Computed values

GGA-PBEsol gives SrCa<sub>2</sub>Ni<sub>9</sub> (R-3m, no. 166) a heat of formation of -0.10 eV atom⁻¹.

AM05 predicts that TiNb2Mn3 (P4/mmm) (remark: doubtful: it includes the strain energy of another functional's geometry) has a heat of formation of -0.20 eV atom⁻¹.

rev-vdW-DF2 gives lithium hexachloroiridate(IV) (R-3, no. 148) a heat of formation of -1.22 eV atom⁻¹.

SevenNet-l3i5 (machine-learned potential) predicts that BaSr<sub>4</sub>Ta<sub>4</sub>O<sub>15</sub> (P3m1, no. 156) has a heat of formation of -3.03 eV atom⁻¹.